Task: estimate the r2SCAN+rVV10 result for CeTeCl in P4/nmm, tetragonal.
Answer: field gradient Vzz (Te) -9.11 ×10²¹ V/m², field gradient's asymmetry (Te) 0.00, field gradient Vzz (Cl) 4.63 ×10²¹ V/m², field gradient's asymmetry (Cl) 0.00, quadrupole coupling size (Cl) 9.16 MHz and highest NQR line (Cl) 4.58 MHz

Task: estimate the r2SCAN result for Sr3Ga3Al2 in Cmcm.
Answer: field gradient Vzz (Al) -0.56 ×10²¹ V/m², field gradient's asymmetry (Al) 0.71, quadrupole coupling size (Al) 2.00 MHz and highest NQR line (Al) 0.554 MHz

Q: What does r2SCAN give for MgAg2Zn2Ga2 in C2/m, monoclinic?
A: The field gradient Vzz (Mg) is -0.71 ×10²¹ V/m², the field gradient's asymmetry (Mg) is 0.44, the quadrupole coupling size (Mg) is 3.41 MHz, the highest NQR line (Mg) is 0.988 MHz, the field gradient Vzz (Ag) is -4.75 ×10²¹ V/m² and the field gradient's asymmetry (Ag) is 0.12.

Q: What does r2SCAN give for MgMn2Ga2 in P4/mbm?
A: The field gradient Vzz (Mg) is -0.32 ×10²¹ V/m², the field gradient's asymmetry (Mg) is 0.00, the quadrupole coupling size (Mg) is 1.52 MHz, the highest NQR line (Mg) is 0.457 MHz, the field gradient Vzz (Mn) is -4.22 ×10²¹ V/m² and the field gradient's asymmetry (Mn) is 0.95.